Calculated properties

LDA predicts that CaMnRhP2 (I-4m2) has an electronic density of states near the Fermi level (within about 0.2 eV) of 0.431 states/eV per atom.
r2SCAN+D3(BJ) gives rhombohedral perovskite potassium metaniobate (-2% isotropic strain within the (11-20) plane) a lowest ω_opt(Γ) (< 0 if imaginary) of 84.26 cm-1, an average high-frequency dielectric constant of 5.122 and a static refractive index n(0) averaged over directions of 2.263. In experiments on unstrained KNbO3 (Amm2), the electronic permittivity is 4.69 and the refractive index is 2.3.
r2SCAN predicts that LaScSe₂ (R3m) (at the lattice parameters of YScSe₂) has an electrical resistivity at 300 K of 30.3 μΩ·cm.
PBEsol gives InGaAlBAs₃N (P1) a G_VRH of 48.31 GPa, an E_VRH of 123.5 GPa, a maximum zone-centre phonon frequency ω_max of the modelled cell of 849.0 cm-1, an alloy formation enthalpy from the I-4 parent compounds InGaAlBAs₄ and InGaAlBN₄ of 94.43 meV per atom, a ν_VRH of 0.279 and a vL (polycrystal) of 5.430 km/s.
HSE12 gives PbGe2Te3 (Cm) (remark: doubtful) a direction-averaged hole mass mh (harmonic mean) of 0.108 mₑ.
HSE06 gives Mg2EuAs2 (P-3m1) (remark: doubtful) a calculated energy band gap of 1.12 eV.
TM predicts that In3NSb2 (I-4m2) has an average volume per atom of 26.8 Å3/atom.
PBEsol predicts that CsHgBrCl₂ (P2₁/m) has a bulk modulus K of 9 GPa.